Computed values

Task: estimate the rev-vdW-DF2 result for an ordered monolayer of the aminosilane C8H21NSi (O-H* + R-SiMe2(NMe2) → O-SiMe2R* + HNMe2, R = butyl) on hydroxylated α-Al2O3(0001), with 15.3 bridging OH per nm² (2.04 molecules per nm², 2 per cell) (remark: this kind of calculation missed its lab check; such changes were mostly too negative).
Answer: change in work function on coating (the step in the vacuum level, with no band bending) 0.33 eV